DFT results

With DFT-r2SCAN, we obtain for GaPaS4 (I4_1/amd) a conduction-band effective mass of 1.10 mₑ.